Simulation summary

aqueous [Fe(C6H4O2)(H2O)4]⁺, octahedral, sextet, ligand bound by 2 phenolic O; ligand, in any protonation state: catecholate; B3LYP-D4/C-PCM with 12 explicit outer waters (remark: a ligand is largely a radical, so the oxidation state is only formal); mean bond length from Fe to the ligand's phenolic O: 2.014 Å; d_avg(Fe–OH₂): 2.136 angstrom; total number of HBs donated to the outer solvating waters: 8; number of hydrogen bonds accepted from outer-sphere water molecules: 5